Computed values

Q: What does AM05 give for Sc2Te3 (space group R-3c) (remark: doubtful: it includes the strain energy of another functional's geometry)?
A: The formation enthalpy is -1.20 eV/atom.

Q: What does r²SCAN give for orthorhombic ScRhSi3 (space group Cmmm)?
A: The formation enthalpy is -0.69 eV/atom.

Task: estimate the r²SCAN result for hexagonal Zr6CuGaGe (space group P-6).
Answer: formation enthalpy -0.45 eV/atom

Q: What does SevenNet-l3i5 (machine-learned potential) give for rhombohedral ordered Mg0.4Zn0.6Se0.8Te0.2 (space group R3m)?
A: The lowest optical phonon frequency at Γ (imaginary shown as negative) is 29.64 1/cm.

Q: What does PET-OMAD-S (machine-learned potential) give for the (100) surface of CaRuP (space group P4/nmm) (12.1 Å film)?
A: The surface formation energy is 1.25 J m⁻².

Q: What does PET-OMAD-S (machine-learned potential) give for trigonal Sr2Ag2PBi (space group P3m1)?
A: The bulk modulus K is 45 GPa.

Task: estimate the CAM-B3LYP result for Si substituting for Sn (8-fold site) in Sr5Sn3 (space group Fmmm) (1 in 12).
Answer: calculated largest eigenvalue gap in the neighborhood of the Fermi level 1.914 eV and calculated highest occupied to lowest unoccupied eigenvalue gap 1.914 eV

Task: estimate the GGA-PBEsol result for rhombohedral MgSc2GeO6 (space group R3).
Answer: calculated largest eigenvalue gap in the neighborhood of the Fermi level 4.357 eV and calculated highest occupied to lowest unoccupied eigenvalue gap 4.357 eV

Q: What does r²SCAN give for a (110) slab of chalcopyrite ZnSnN2 (5.0 Å film)?
A: The electron affinity (EA) is 4.72 eV.

Task: estimate the PBE0-1/3 result for F_i⁰ in rhombohedral Sr3NiPtO6 (space group R-3c) (44-atom cell).
Answer: calculated largest eigenvalue gap in the neighborhood of the Fermi level 3.298 eV, calculated highest occupied to lowest unoccupied eigenvalue gap 1.623 eV, net spin magnetic moment per cell 9 μ_B and maximum local spin moment 1.770 μ_B

Q: What does HISS give for Na substituting for Mg in K2MgC2O6 (space group R-3m) (1 in 4)?
A: The calculated largest eigenvalue gap in the neighborhood of the Fermi level is 7.206 eV, the calculated highest occupied to lowest unoccupied eigenvalue gap is 0.000 eV, the net spin magnetic moment per cell is 1 μ_B and the maximum local spin moment is 0.038 μ_B.

Q: What does SCAN+rVV10 give for orthorhombic WAlO4 (space group Cmmm)?
A: The density of states within about 0.2 eV of the Fermi energy is 0.141 states/eV per atom.